Simulation summary

Cl2Mg2Se [P-3m1]; PET-OMAD-S+D3(BJ) (machine-learned potential); cell volume per atom: 20.5 Å³/atom
ordered AlP0.5Sb0.5 [Pmc21]; PET-OMat-S+D3(BJ) (machine-learned potential); cell volume per atom: 24.3 Å³/atom
SiTi3 [Pm-3m]; AM05; cell volume per atom: 15.1 Å³/atom
AuHfPt2 [I4/mmm], -1% equibiaxial strain in (001); PET-MAD-S 1.6 (machine-learned potential); cell volume per atom: 16.6 Å³/atom